Simulation summary

Compound & Theory & Remark & Result \\
\hline
hexagonal C(0001) covered by BaAg5(10-10) & r2SCAN+rVV10 & - & work of separation (WoS) 0.594 J/m^2; minimum distance across the interface d_min 3.02 Å; Φ(film) − Φ(substrate) -1.55 eV \\
Fm-3m Pb(111) on R-3m KNdTe2(0001) & r2SCAN+rVV10 & this method failed a lab check: work of separation & work of separation (WoS) 0.243 J/m^2 \\
tetragonal BaTiO3(110) covered by FeCo(110) & r2SCAN+rVV10 & this method failed a lab check: work of separation & work of separation (WoS) 1.62 J/m^2 \\
Bi2O2Te(112) covered by monoclinic MoO2(10-1) & r2SCAN+rVV10 & this method failed a lab check: work of separation & work of separation (WoS) 0.681 J/m^2 \\